Ag_Mg in MgO (magnesium oxide) in Fm-3m, #225 (charge -1) was studied in r2SCAN, where its nearest-neighbor Ag–O distance (6 O atoms) equals 2.30 Å and its harmonic silver–oxygen stretch constant for the 6 closest oxygen atoms equals 4.6 eV/Å².